compound; case; functional; remark; initial-state term of ΔE_B(O 1s) (defective minus perfect crystal) [eV]
alpha-quartz silica; (B_Si + C_O) complex, charge +1, atom: O with 1 C at 1.28 Å and 1 Si at 1.76 Å, 1.3 Å from the defect; r2SCAN ΔSCF; such values missed their lab check; 3.92